First-principles data

Calculations on the surface dissociation step CoH(PF2)* + * → Co(PF2)* + H* on Al/Co-terminated CoAl(110) with rev-vdW-DF2 yield a length of the breaking Co-H bond in the transition state of 2.07 angstrom, a magnitude of the TS imaginary frequency with the slab atoms held fixed of 121 1/cm, a total net Bader charge of the adsorbed species in the TS geometry of -1.15 e and a ΔZPE‡ (forward) of -0.07 eV.